Compound	Space group	Functional	Result
SrPt₂Sn₂	#12	r2SCAN meta-GGA	real part of the dielectric function at 633 nm -5.1; imaginary part of the dielectric function at 633 nm 16
MnSnO₄	#65	r2SCAN+U	ΔE_hull 57 meV atom⁻¹; density 6.15 g cm⁻³; formation energy E_f calculated with spin–orbit coupling (SOC) -1.848 eV per atom
Ra₂PbO₄	#139	r2SCAN meta-GGA	NN Pb–O separation 2.16 Å; NN Ra–O separation 2.70 Å
Ga2SnSe4	Cccm	r2SCAN+rVV10	mean atomic volume 25 Å3/atom